Calculations on trigonal MgTlO₆I (112̄0) (No. 149) (t_film = 10.4 Å) with HSE06 yield an ionization energy of 8.78 eV.
With MS0, we obtain for monoclinic Al₂Si₂O₇ (010) (No. 14) (t_film = 4.7 Å) an ionization energy of 7.61 eV.